We ran HSE06 hybrid DFT on FHOZn [Pnma, No. 62] and found that its calculated band gap is 4.82 eV. When FHOZn (Pna21) is measured, the optical gap is 3.6 eV (298 K, direct transition assumed, UV-Vis Tauc plot).
We ran DD-RSH-CAM with spin-orbit coupling on BaHLuO₂ [Imma, No. 74] and found that its calculated band gap is 5.17 eV.
When barium chromium niobium oxide (Ba₇CrNb₁₆O₄₈) [Pm, No. 6] is calculated with r2SCANh, the calculated band gap is 1.59 eV.
We ran HSE06 hybrid DFT on Li31MnO8SeCl15 [Cm] and found that its calculated band gap is 4.63 eV.